Calculated properties

Task: estimate the r²SCAN result for tetragonal Zr2IrGa2 (P4/mbm).
Answer: average interband dielectric loss factor ε″ over the 800–2500 nm band 26